First-principles data

Al_Cd-doped wurtzite CdS (P63mc, 2.78% of Cd sites, 5.5×10²⁰ cm⁻³) (periodic array of neutral dopants, at the undoped r2SCAN+rVV10 lattice, no spin-orbit coupling) was studied in r2SCAN meta-GGA (remark: not checked against measurements), where its EF − E_CBM of the pure host at equal electron concentration with a homogeneous compensating background charge equals 0.950 eV.
cubic BN (F-43m) with a 3.12% O fraction on the N sublattice (2.7×10²¹ cm⁻³) (periodic array of neutral dopants, at the undoped r2SCAN lattice, no spin-orbit coupling) was studied in TASK on r2SCAN geometries (remark: not checked against measurements), where its EF − E_CBM of the pure host at equal electron concentration with a homogeneous compensating background charge equals 0.790 eV.
P-3m1 HfS2 doped with 6.2×10^20 cm^-3 Cl on S sites (2.08% substitution) (bulk layered crystal, periodic array of neutral dopants, at the undoped r2SCAN+rVV10 lattice, no spin-orbit coupling) was studied in r2SCAN on r2SCAN+rVV10 geometries (remark: not checked against measurements), where its EF − E_CBM of the pure host at equal electron concentration with a homogeneous compensating background charge equals 0.112 eV.
Within TASK on r2SCAN geometries, Si_Zn-doped MgZnO2 (Pmc2_1, 3.12% of Zn sites, 6.6×10^20 cm^-3) (ordered alloy, periodic array of neutral dopants, at the undoped r2SCAN lattice, no spin-orbit coupling) (remark: not checked against measurements) is found to have a Fermi level position above the conduction band edge of the undoped host in the rigid-band approximation (RBA) at the same electron count of 1.021 eV and a N(EF) of the undoped host with rigid bands filled to the same electron concentration of 2.3e+21 per eV per cm³.